First-principles data

monoclinic Ga2O3, H(i)–V(Ga) pair, Ga site in a shell of 4 O, mean radius 1.84 Å, charge states +2 and +1 with net moments of 2 μB and 1 μB respectively by HSE06 (remark: the same atoms are lower as another defect; such energies were too low in their lab check) → vertical emission energy for recombination of a conduction band electron with the defect in charge state +2 0.49 eV
GaN (gallium nitride), Cd(Ga)–Ca(Ga) pair, spin magnetic moments of 0 and 1 μB in charge states 0 and -1, respectively by DD-r2SCAN (remark: the spin is unsure; may be a broken-symmetry spin state; such values missed their lab check) → vertical emission energy for recombination of a conduction band electron with the defect in charge state 0 2.35 eV, Franck-Condon photoionization energy for hole release from charge 0 1.35 eV
4H-CSi, V(Si)–P(Si) pair, one Si(h) and one Si(k) site, total magnetic moment 3 μB in charge state 0 and 2 μB in charge state -1, metastable configuration for charge -1 by HISS (remark: the spin is unsure; such values missed their lab check) → vertical emission energy for recombination of a conduction band electron with the defect in charge state 0 1.12 eV, vertical electron photoionization energy of the defect in charge state -1 1.88 eV, E_em for hole capture at q = -1 (vertical, if radiative) 1.80 eV, Franck-Condon photoionization energy for hole release from charge 0 2.56 eV
monoclinic ZrO2 (space group P21/c), C on O's site, on the O site with 4 Zr neighbours at a mean 2.21 Å, net spin 1 μB at charge -1 and 0 μB at charge -2 by DD-r2SCAN (remark: one charge is never the lowest (negative U); the host also self-traps holes; such values missed their lab check) → E_em for hole capture at q = -2 (vertical, if radiative) 2.30 eV, Franck-Condon photoionization energy for hole release from charge -1 4.22 eV